{"formula": "β-Si3N4 (0001) surface", "sg": "P63/m", "case": "5.9 Å thick", "xc": "PBE+D3", "remark": "doubtful: it includes the strain energy of another functional's geometry", "surface energy [J m-2]": 2.83, "measured": "Si3N4 (phase not stated): mean surface energy = 1.8 J/m² (clean powder)"}
{"formula": "MnP-type NiSi (001) surface", "case": "13.8 Å thick", "xc": "PBE", "average DOS within approximately ±0.2 eV of the Fermi level [states/eV per atom]": 0.386}